Simulation summary

According to HSE06 ΔSCF on r²SCAN geometries, a fluorine atom occupying an oxygen lattice site in monoclinic HfO2 (space group P2_1/c) (charge +1, on the O site with 3 Hf at 2.04 to 2.14 Å, atom: Hf with 6 O at 2.04 to 2.22 Å and 1 F at 2.18 Å, 2.2 Å from the defect) (remark: such values missed their lab check, which had only other elements; the frozen core may make Hf's shifts 10 to 20% too large) has an E_B(Hf 4f) − E_B(Hf 4f, perfect crystal) of 0.57 eV.
According to r²SCAN ΔSCF on HSE06 geometries, a Hf atom (bonded to 7 O at 1.93 to 2.63 Å and 1 H at 1.96 Å; bonded to the added H; 1.3 Å into the monoclinic HfO2 from the interface) at interstitial H (charge -1; 1.2 Å into the monoclinic HfO2 from the interface) in a stack of interface model of monoclinic HfO2(001) on a-SiO2 (remark: atoms' shifts narrowly missed their lab check; one small model of the interface; the frozen core made Hf's shifts 21% too large in test molecules) has a Hf 4f XPS chemical shift from the mean line inside the monoclinic HfO2 layer of the defect-free stack of -0.73 eV.